Calculated properties

Compound; Symmetry; Case; Method; Remark; Substitution energy [eV]
In2Al2NP3; Pmm2; As substituting for P (site 1 of 2), 1 in 12; vdW-DF3-opt2; doubtful: it includes the strain energy of another functional's geometry; 0.32